Computed values

surface reaction HCOOH_ads → HCO_ads + OH_ads over Rh(111) by harmonic transition-state theory on optB88-vdW//rev-vdW-DF2 (remark: the same calculation in rev-vdW-DF2 missed its lab check on barriers) → log10 k_fwd (s⁻¹) at 200 °C 7.2, log10 k_fwd (s⁻¹) at 300 °C 8.0, log10 k_fwd (s⁻¹) at 400 °C 8.6, lg(k_rev/s⁻¹) at 300 °C, site-normalised, unit coverages 8.1, log10 of the probability of reaction per surface impingement from the gas at 300 °C -1.9
the reaction Ir(CH2CHCHCH2)(Cp)* → Ir(CH2CHCHCH2)* + (Cp)* on Ir(111) by harmonic transition-state theory on r2SCAN+rVV10//rev-vdW-DF2 (remark: the same calculation in rev-vdW-DF2 missed its lab check on barriers; the saddle is mainly another motion than the bond's breaking) → log10 k_fwd (s⁻¹) at 200 °C 6.7, log10 k_fwd (s⁻¹) at 300 °C 7.7, log10 k_fwd (s⁻¹) at 400 °C 8.5, lg(k_rev/s⁻¹) at 300 °C, site-normalised, unit coverages -20.4, log10 of the probability of reaction per surface impingement from the gas at 300 °C 0.0
elementary step N2H4* + O* ⟶ NH2NH* + OH* on O-precovered Ru(0001) at 5.9 O per nm², simulation cell of 1.02 nm² in the surface plane by harmonic transition-state theory on r2SCAN+rVV10//rev-vdW-DF2 (remark: the same calculation in rev-vdW-DF2 missed its lab check on clean surfaces' barriers; a lower minimum lies just before the saddle) → 200 °C forward rate constant per site at unit coverages, log10(k/s⁻¹) 10.3, 300 °C forward rate constant per site at unit coverages, log10(k/s⁻¹) 10.6, 400 °C forward rate constant per site at unit coverages, log10(k/s⁻¹) 10.8
the reaction CF3* → CF2* + F* on Mo(110) by harmonic transition-state theory on r2SCAN+rVV10//rev-vdW-DF2 (remark: the same calculation in rev-vdW-DF2 missed its lab check on barriers; further bonds break past the saddle) → log10 k_fwd (s⁻¹) at 200 °C 11.9, log10 k_fwd (s⁻¹) at 300 °C 12.1, log10 k_fwd (s⁻¹) at 400 °C 12.3, lg(k_rev/s⁻¹) at 300 °C, site-normalised, unit coverages 1.5
CH3N(CH3)CH2C(CH3)O* ⟶ CH3N(CH3)CHC(CH3)O* + H* at the Ni-terminated (100) facet of δ-phase Ni2Si (lattice constants b < a < c) by harmonic transition-state theory on RPBE//rev-vdW-DF2 → log10 k_fwd (s⁻¹) at 200 °C 6.2, log10 k_fwd (s⁻¹) at 300 °C 7.6, log10 k_fwd (s⁻¹) at 400 °C 8.6, lg(k_rev/s⁻¹) at 300 °C, site-normalised, unit coverages 8.2, log10 of the probability of reaction per surface impingement from the gas at 300 °C -8.4
SiClI3(ads) → SiI3(ads) + Cl(ads) on Si-terminated tetragonal MoSi2(112) by harmonic transition-state theory on optB88-vdW//rev-vdW-DF2 (remark: the same calculation in rev-vdW-DF2 missed its lab check on barriers; an adsorbate has partly split; the barrier may be far too high, as the path may not begin at the reactant's lowest pose; DFT didn't follow the whole path; an earlier saddle may be higher) → log10 k_fwd (s⁻¹) at 200 °C 3.5, log10 k_fwd (s⁻¹) at 300 °C 5.0, log10 k_fwd (s⁻¹) at 400 °C 6.0
dissociation of adsorbed CH3N(CH3)CCH2 into adsorbed CH3N(CH3)CCH and H on the Al/Ni-terminated NiAl(110) surface by harmonic transition-state theory on rev-vdW-DF2 (remark: this method missed its lab check on barriers) → log10 k_fwd (s⁻¹) at 200 °C 7.2, log10 k_fwd (s⁻¹) at 300 °C 8.5, log10 k_fwd (s⁻¹) at 400 °C 9.4, lg(k_rev/s⁻¹) at 300 °C, site-normalised, unit coverages 6.9
reaction Ta((CH3)3CN)(NH3)* → Ta((CH3)3CN)(NH2)* + H* on N-terminated ε-TaN(10-11) by harmonic transition-state theory on optB88-vdW//rev-vdW-DF2 (remark: the same calculation in rev-vdW-DF2 missed its lab check on barriers) → log10 k_fwd (s⁻¹) at 200 °C 7.7, log10 k_fwd (s⁻¹) at 300 °C 8.5, log10 k_fwd (s⁻¹) at 400 °C 9.1, lg(k_rev/s⁻¹) at 300 °C, site-normalised, unit coverages -7.1
reaction Hf(N(CH3)2)2N* + H* → Hf(N(CH3)2)N* + HN(CH3)2* on Hf/N-terminated HfN(100) by harmonic transition-state theory on optB88-vdW//rev-vdW-DF2 (remark: the same calculation in rev-vdW-DF2 missed its lab check on barriers; the program warned about an electronic state; the saddle is only one stage's, and another may be higher; a much lower path may exist; DFT didn't follow the whole path) → 200 °C forward rate constant per site at unit coverages, log10(k/s⁻¹) -15.1, 300 °C forward rate constant per site at unit coverages, log10(k/s⁻¹) -10.1, 400 °C forward rate constant per site at unit coverages, log10(k/s⁻¹) -6.7, lg(k_rev/s⁻¹) at 300 °C, site-normalised, unit coverages 5.0
SiH3* → SiH2* + H* on Ru/Si-terminated RuSi(110) with the CsCl structure by harmonic transition-state theory on rev-vdW-DF2 (remark: this method missed its lab check on barriers) → log10 k_fwd (s⁻¹) at 200 °C 7.8, log10 k_fwd (s⁻¹) at 300 °C 8.8, log10 k_fwd (s⁻¹) at 400 °C 9.6, lg(k_rev/s⁻¹) at 300 °C, site-normalised, unit coverages 10.7
dissociation of adsorbed SiF3CH3 into adsorbed SiF2CH3 and F on the Ni/Si-terminated NiSi(111) surface by harmonic transition-state theory on rev-vdW-DF2 (remark: this method missed its lab check on barriers) → log10 k_fwd (s⁻¹) at 200 °C 2.6, log10 k_fwd (s⁻¹) at 300 °C 4.1, log10 k_fwd (s⁻¹) at 400 °C 5.2, lg(k_rev/s⁻¹) at 300 °C, site-normalised, unit coverages -2.8, log10 of the probability of reaction per surface impingement from the gas at 300 °C -8.9
splitting of chemisorbed CoH(PF3) into adsorbed Co(PF3) and a hydrogen adatom on Si-terminated CoSi2(111) by harmonic transition-state theory on RPBE//rev-vdW-DF2 → log10 k_fwd (s⁻¹) at 200 °C 11.9, log10 k_fwd (s⁻¹) at 300 °C 12.2, log10 k_fwd (s⁻¹) at 400 °C 12.3, lg(k_rev/s⁻¹) at 300 °C, site-normalised, unit coverages 10.5